Calculated properties

* amorphous InGaZnO4, In atom (bonded to 6 O; 4.00 Å from the defect) at interstitial H (charge -1; as H on metal; nearest metals In at 1.7 Å, Ga at 1.9 Å, Ga at 2.9 Å, In at 3.4 Å and In at 3.5 Å): HSE06 on r2SCAN geometries (remark: such values missed their lab check, which had only other elements; a learned potential made the glass; usually not the lowest form at this charge) C_Q (e²qQ/h) of ¹¹⁵In -179 MHz